DFT results

Compound & Space group & Case & Theory & Result \\
\hline
ScFe$_{10}$Si$_2$ & Immm, No. 71 & - & DFT-r2SCAN & volume per atom 12 Å3/atom \\
Nd$_2$Rh$_4$In$_3$ & Cmce, No. 64 & - & DFT-r2SCAN & rigidity modulus 41 GPa; E-modulus 109 GPa \\
smithsonite (zinc(II) carbonate) & R$\bar{3}$c, No. 167 & start: HSE06 & G0W0 from HSE06 with spin-orbit coupling & computed bandgap energy 7.5 eV \\
Ta$_3$Ru$_4$Cu & Im$\bar{3}$m, No. 229 & - & DFT-r2SCAN & volume per atom 15 Å3/atom \\